Calculated properties

Crystal, Symmetry, Case, Theory, Remark, Activation energy of diffusion at a fixed vacancy concentration [eV]
PtAl2, Fm-3m, "vacancy-assisted silicon migration, on Al's site, paired with a vacancy of Al", PBEsol on r2SCAN geometries, the same calculation in r2SCAN missed its lab check, 1.31